Computed values

We ran PBE0-D3(BJ)/SMD//B3LYP-D4 on aqueous F⁻/NH4⁺ cleavage of the Ge–Ge bond in GeH(OH)2–GeH3, a cluster model for germanium (with 3 extra waters treated explicitly, 1 mol L⁻¹ preassembled etchant, direct pathway involving no adduct) (remark: this method missed its lab check; the change with temperature is unreliable; ωB97M-V's barriers for Ge and SiGe are far above those from measured etch rates) and found that its common logarithm of the transition-state theory (TST) rate per bond per second with 1 molar pre-associated etchant at 80 °C is -6.4. When the gas-phase silylation TaCp(CO)4 + SiH4 → Ta(SiH3)(CO)4 + CpH is calculated with PW6B95-D3(BJ) on a saddle from the learned potential OrbMol-v2 (remark: not checked against measurements; DFT didn't confirm this saddle), the electronic energy change from the separated reactants to the transition structure on the singlet potential energy surface is 332.2 kJ mol⁻¹. When the band of the Si-O stretch of OH bonded to Si (mixed with the motion of the slab's own bonds; bend of OH bonded to Si; 5 modes per cell) at the reacting site before the step Ta-O-H* + HfCl4 → Ta-O-HfCl3* + HCl (earlier: TaCl5 binds at O-H and loses Cl as HCl, then H2O replaces the grafted group's Cl with OH, releasing HCl (four times)) on (101)-oriented alpha-cristobalite SiO2 with 4.9 Q3 Si-OH surface sites per nm² (supercell cross-section 1.6 nm²) is calculated with r2SCAN+rVV10, the average length of the stretching bonds is 1.625 Å, the Cartesian spring constant between the bonded atoms along the internuclear axis is 26.9 eV/Å² and the weight of the assigned motion in the band is 64 %. We ran r2SCAN meta-GGA on ZrN [Fm-3m] (stretched along [111], otherwise unconstrained) and found that its tensile stress (true) at 15% extension is 47.6 GPa and its tensile stress (true) at 17.5% extension is 54.7 GPa. We ran RPBE-D3//r2SCAN+rVV10 on CO2 adsorbed on fluorinated wurtzite ZnO(10-10), with 11.9 F per nm² (coverage 0.75 per nm², intact) (remark: not checked against measurements; the surface is metastable, as it has a lower form) and found that its adsorbate binding energy Eb (more negative = stronger binding) is -0.19 eV. We ran HSE06 ΔSCF on r2SCAN+rVV10 geometries on a Hf atom (in C4H13HfN2O; bonded to 2 N and O, and to 2 O of the surface) of the adsorbed product of the step O-Hf(NMe2)3* + H2O → O-Hf(NMe2)2(OH)* + HNMe2 (earlier: Hf(NMe2)4 binds at O-H and loses NMe2 as HNMe2) on am-HfO2 with a surface OH concentration of 6.7 per nm² (adsorption density 0.84 nm⁻²) (remark: its lab check passed, but had no case like this; one small patch, and a learned potential made the glass; its calibration, in a metal, may not carry over; the product may have lower forms; less sure for a transition metal in a compound) and found that its Hf 4f7/2 binding energy (referenced to the vacuum level of the adsorbate-free surface, calibrated to one measured line) is 20.30 eV. When a silver atom occupying a cadmium lattice site in zincblende CdTe (charge -1, atom: Cd with 4 Te at 2.80 to 2.85 Å, 4.6 Å from the defect) is calculated with PBEsol ΔSCF on r2SCAN geometries (remark: such values missed their lab check, which had only other elements), the ΔBE(Cd 3d) vs. defect-free bulk is -0.29 eV. We ran DD-PBE0 on HSE06 geometries on the nickel interstitial in sapphire (Al2O3) (charge +1, spin 1/2, about Ci symmetry, nucleus: O with 4 Al at 1.87 to 2.04 Å and 1 Ni at 2.13 Å, 2.13 Å from the atom with the most spin, mean of 2 alike) and found that its isotropic hyperfine interaction with the oxygen-17 nucleus is 6.32 MHz, its anisotropic part b of the ¹⁷O hyperfine interaction (A∥ = a_iso + 2b) is -0.74 MHz, its ¹⁷O CQ is 1.92 MHz and its net spin within the atom's Voronoi cell is -0.006 electrons. We ran r2SCAN meta-GGA on a rhodium atom occupying a zinc lattice site in ordered Mg0.25Zn0.75Se [P-43m] (ordered alloy) (remark: the spin is unsure) and found that its unpaired-spin count for q = +2 is 1, its unpaired-spin count for q = +1 is 2, its unpaired-spin count for q = 0 is 3, its unpaired-spin count for q = -1 is 2, its μ_Rh in the PAW sphere at defect charge state q = +2 is 0.57 Bohr magnetons and its μ_Rh in the PAW sphere at defect charge state q = +1 is 1.22 Bohr magnetons. When a Zn atom (bonded to 4 O; 3.83 Å from the defect) at interstitial H (charge -1; as H on metal; nearest metals Ga at 1.7 Å, In at 2.1 Å, Zn at 3.5 Å, Ga at 3.6 Å and Ga at 3.8 Å) in amorphous In-Ga-Zn oxide (In:Ga:Zn = 1:2:1) is calculated with r2SCAN meta-GGA (remark: such values missed their lab check; a learned potential made the glass; usually not the lowest form at this charge; includes a lasting rearrangement of the glass), the ⁶⁷Zn quadrupole coupling constant (C_Q) is 26.5 MHz and the ηQ is 0.87. We ran binary-encounter-Bethe (BEB) theory on G0W0 levels//ωB97X-D3(BJ) on gaseous PbF4 (name: lead tetrafluoride) (remark: not checked against measurements; too low, as an outer core shell is left out) and found that its electron-impact ionization rate constant (Maxwellian EEDF, Te = 2 eV) is 1.9e-17 m³/s, its electron-impact ionization rate constant (Maxwellian EEDF, Te = 3 eV) is 3.5e-16 m³/s, its electron-impact ionization rate constant (Maxwellian EEDF, Te = 5 eV) is 4.2e-15 m³/s and its electron-impact ionization rate constant (Maxwellian EEDF, Te = 10 eV) is 3.3e-14 m³/s. When a magnesium atom occupying a gallium lattice site neighboring an oxygen atom occupying an arsenic lattice site in cubic GaAs (charge 0, Cs symmetry, local vibrational mode: the 4th highest of 4) is calculated with r2SCAN meta-GGA (remark: may lie within the host's longitudinal optical band), the mode KE fraction on one Ga at 1.97 Å from defect O (lower of 2 values) is 0.03 and the angle of the mode eigenvector to a ⟨111⟩ axis at the defect's magnesium atom is 26 °. When an N vacancy near the interface of Si3N4 on the polar faces of GaN (2.2 Å into the amorphous Si3N4 from interface 2, the N face, (000-1), of GaN against Si3N4, at a site bonded to 3 Si) is calculated with TASK (remark: one site in one model; one charge is only metastable; not converged with the cell's size; the same calculation in HSE06 missed its lab check), the Fermi level position above the GaN VBM where the stable charge state changes between +1 and 0 is 3.15 eV. When MoF5* + H* -> MoF4* + HF* on Mo/Si-terminated tetragonal MoSi2 (110) is calculated with harmonic transition-state theory on optB88-vdW//rev-vdW-DF2 (remark: the same calculation in rev-vdW-DF2 missed its lab check on barriers), the base-10 logarithm of the per-site forward rate constant in s⁻¹ at 200 °C and unit coverages is -3.6, the base-10 logarithm of the per-site forward rate constant in s⁻¹ at 300 °C and unit coverages is -0.8, the base-10 logarithm of the per-site forward rate constant in s⁻¹ at 400 °C and unit coverages is 1.2 and the log10 of the reverse rate constant in s⁻¹ at 300 °C, per site at unit coverages is 2.2. We ran binary-encounter-Bethe (BEB) theory on G0W0 levels//ωB97X-D3(BJ) on gaseous Cu(OMe) (name: methoxocopper) (remark: not checked against measurements) and found that its maximum total electron-impact ionization cross section is 9.39 Å² and its E(σ_max) for electron-impact ionization is 96 eV. When gaseous N(OH) (name: hydroxonitrogen) is calculated with binary-encounter-Bethe (BEB) theory on Hartree-Fock orbitals with an ωB97M-V threshold (remark: this method missed its lab check), the maximum total electron-impact ionization cross section is 3.30 Å². We ran r2SCAN+rVV10//rev-vdW-DF2 on MoOCl4(a) → MoCl4(a) + O(a) on Si-terminated Mo3Si(110) predosed to a coverage of 5.2 I atoms/nm² (cell cross-section 1.35 nm^2) (remark: the same calculation in rev-vdW-DF2 missed its lab check on clean surfaces' barriers; the layer rearranges into a higher form than its reference, and a lower one may exist) and found that its barrier height from the adsorbed reactant to the transition state is 1.53 eV and its transition-state energy referenced to the vapor-phase reactant is -1.15 eV. When the fifth transition state in the aqueous cleavage of the Si-N bond of Si(NH2)2(OH)-NHSiH3 (a cluster model of silicon nitride) by H3PO4 (6 further explicit waters, etchant at 1 mol/L, associative path; at this point: 2 H transfers) is calculated with ωB97M-V/SMD//B3LYP-D4, the Si-N WBO (bond to leaving group) is 0.58, the intrinsic atomic orbital (IAO) charge on the Si center is 1.74 e and the charge of the departing N atom in the intrinsic atomic orbital basis is -1.10 e. When an aluminum atom occupying a zirconium lattice site neighboring a carbon atom occupying an oxygen lattice site in monoclinic ZrO2 [P2_1/c] (most favourable atomic arrangement for each defect charge) is calculated with HSE06 hybrid DFT (remark: the supercell may bias an open shell's anisotropy; not checked against measurements), the formation energy change ΔE_form at the VBM for defect charge +2 and a -1.5% hydrostatic change in cell volume is 18 meV, the formation energy change ΔE_form at the VBM for defect charge +2 and a +1.5% hydrostatic change in cell volume is -42 meV, the change in defect formation energy at -2% biaxial strain in the (001) plane for charge state +2, with the Fermi level at the VBM is 32 meV, the change in defect formation energy at +2% biaxial strain in the (001) plane for charge state +2, with the Fermi level at the VBM is -205 meV, the formation energy relative to the unstrained crystal at -1% strain under [100] uniaxial stress, charge +2, Fermi energy at the valence band edge is 36 meV and the formation energy relative to the unstrained crystal at +1% strain under [100] uniaxial stress, charge +2, Fermi energy at the valence band edge is -48 meV. When Y on Al's site in Ru2Al3 [I4/mmm] (the lowest of the inequivalent sites, rich limits set by the pure elements or spontaneous vacancies, ignoring other compounds) is calculated with PBEsol on r2SCAN geometries (remark: not checked against measurements), the solution energy of Y under Ru-rich conditions, relative to bulk Y is 0.25 eV and the solution energy of Y under Al-rich conditions, relative to bulk Y is 1.36 eV. When an O atom (of a hydroxyl; neighbours Ga at 1.85 Å (which has 4 O), Zn at 1.97 Å (4 O); H at 0.971 Å; 0.97 Å from the defect) at interstitial H (charge +1; as a hydroxyl; nearest metals Ga at 2.4 Å, Zn at 2.6 Å, Ga at 2.7 Å, Zn at 2.9 Å and Ga at 3.1 Å) in a-GaZnO (Ga:Zn = 1:1) is calculated with r2SCAN ΔSCF (remark: a learned potential made the glass; without the cell's charged background, about 0.2 eV higher per unit of positive charge), the EB(O 1s) − ⟨EB(O 1s, defect-free film)⟩ is 1.61 eV. When CH3OH adsorbed on Ru(10-15) precovered with 1.2 chd per nm² (1.69 nm² cell, chd: 1,3-cyclohexadiene) is calculated with rev-vdW-DF2 (remark: this method missed its lab check on clean surfaces), the adsorption energy ΔE_ads (exothermic negative) is -0.81 eV. We ran HSE06 hybrid DFT on a boron atom occupying a gallium lattice site neighboring a magnesium atom occupying a gallium lattice site in wurtzite GaN [P6_3mc] (charge 0, spin 1/2, about C1 symmetry, nucleus: Ga with 4 N at 1.93 to 1.96 Å, 3.5 Å from the atom with the most spin) (remark: the isotropic part lacks core polarization) and found that its A_iso(⁶⁹Ga) is -9.50 MHz and its anisotropic part (A∥ − a_iso)/2 of the ⁶⁹Ga hyperfine interaction is 0.48 MHz. When the reaction NiCp(NO)* → Ni(NO)* + (Cp)* on Ni/Si-terminated NiSi(111) precovered with 5.2 CH3 per nm² (cell cross-section 1.16 nm^2) is calculated with harmonic transition-state theory on r2SCAN+rVV10//rev-vdW-DF2 (remark: the same calculation in rev-vdW-DF2 missed its lab check on clean surfaces' barriers; the layer rearranges into a higher form than its reference, and a lower one may exist; an adsorbed state may be short-lived; a lower path may have been missed; may be too fast, as any rise to the separated fragments isn't counted), the base-10 logarithm of the forward reaction rate constant in s⁻¹ at 200 °C is -8.6, the base-10 logarithm of the forward reaction rate constant in s⁻¹ at 300 °C is -4.6 and the base-10 logarithm of the forward reaction rate constant in s⁻¹ at 400 °C is -1.8.